Computed values

Within rev-vdW-DF2, cyclo[CH2CH2CH2CH2CHCH] in the adsorbed state on the silicon-terminated (10-11) facet of the hexagonal polymorph of MoSi2 is found to have a shortest bond from adsorbate C to surface Si of 1.91 Å and a longest C-C bond length within the adsorbate of 1.54 Å.

Within rev-vdW-DF2, CH3C(CH2)NH2 adsorbed on Si-terminated CoSi2(111) is found to have a shortest bond from adsorbate C to surface Si of 2.06 Å, a longest C-C bond length within the adsorbate of 1.49 Å and a C-N bond length within the adsorbate of 1.32 Å.

CH2CCHCCH2 on the Ni/Si-terminated (111) surface of NiSi was studied in rev-vdW-DF2, where its shortest bond from adsorbate C to surface Si equals 1.93 Å, its shortest bond from adsorbate C to surface Ni equals 2.16 Å and its longest C-C bond length within the adsorbate equals 1.55 Å.

COH adsorbed on Si-terminated tetragonal WSi2(112) was studied in rev-vdW-DF2, where its shortest bond from adsorbate C to surface Si equals 1.86 Å, its shortest bond from adsorbate C to surface W equals 2.31 Å, its C-O bond length within the adsorbate equals 1.39 Å and its O-H bond length within the adsorbate equals 0.98 Å.

Within rev-vdW-DF2, CH3CHCH3 adsorbed on Si-terminated C49-TiSi2(021) (axes a < c < b) is found to have a shortest bond from adsorbate C to surface Si of 1.95 Å and a C-C bond length within the adsorbate of 1.53 Å.

Within rev-vdW-DF2, CH2C(CH)O adsorbed on Si-terminated NiSi2(111) is found to have a shortest bond from adsorbate C to surface Si of 1.85 Å, a shortest bond from adsorbate C to surface Ni of 2.19 Å, a shortest bond from adsorbate O to surface Si of 1.77 Å, a C-H bond length within the adsorbate of 1.10 Å, a longest C-C bond length within the adsorbate of 1.49 Å and a C-O bond length within the adsorbate of 1.37 Å.

CH2 on the Ru/Si-terminated CsCl-type RuSi(110) surface was studied in rev-vdW-DF2, where its shortest bond from adsorbate C to surface Si equals 1.85 Å, its shortest bond from adsorbate C to surface Ru equals 2.18 Å, its shortest bond from adsorbate H to surface Ru equals 1.94 Å and its longest C-H bond length within the adsorbate equals 1.16 Å.

Within rev-vdW-DF2, COH adsorbed on Sc/Si-terminated ScSi(010) (axes c < a < b) (remark: the program warned about an electronic state; some starts fell apart, so it may be short-lived) is found to have a shortest bond from adsorbate C to surface Si of 1.84 Å, a shortest bond from adsorbate C to surface Sc of 2.39 Å, a shortest bond from adsorbate O to surface Sc of 2.38 Å, a C-O bond length within the adsorbate of 1.66 Å and a O-H bond length within the adsorbate of 0.97 Å.

Within rev-vdW-DF2, cyclo[CCCH2CCHCHCHCH]/PtSi(011), Si-terminated (axes b < a < c) is found to have a shortest bond from adsorbate C to surface Si of 1.91 Å, a shortest bond from adsorbate C to surface Pt of 2.28 Å and a longest C-C bond length within the adsorbate of 1.53 Å.

Within rev-vdW-DF2, CH3CHCH adsorbed on Co/Si-terminated CoSi(100) is found to have a shortest bond from adsorbate C to surface Si of 1.88 Å, a shortest bond from adsorbate C to surface Co of 2.05 Å, a C-H bond length within the adsorbate of 1.10 Å and a longest C-C bond length within the adsorbate of 1.50 Å.

CH2CHCHC adsorbed on Si-terminated NbSi2(10-12) was studied in rev-vdW-DF2, where its shortest bond from adsorbate C to surface Si equals 1.82 Å, its shortest bond from adsorbate C to surface Nb equals 2.20 Å, its longest C-C bond length within the adsorbate equals 1.49 Å and its longest C-H bond length within the adsorbate equals 1.10 Å.